Computed values

Calculations on InGaZnO4 (R3m) with Re on 11.1% of the Ga sites (1.4×10²¹ cm⁻³) (crystal with Ga and Zn in separate layers, periodic array of neutral dopants, at the undoped r2SCAN lattice, site symmetry m, no spin-orbit coupling) with HSE06 on r²SCAN geometries (remark: not checked against measurements; another form is close in energy, and other methods may prefer it) yield a theoretical mean energy of the lowest majority-spin Re d level in the gap (above the valence band edge) of 1.41 eV, a theoretical bottom of the lowest majority-spin Re d level in the gap (above the valence band edge) of 1.40 eV, a theoretical top of the lowest majority-spin Re d level in the gap (above the valence band edge) of 1.41 eV, a filling of the lowest majority-spin Re d level in the gap of 100 % and a share on Re of the lowest majority-spin Re d level in the gap of 66 %.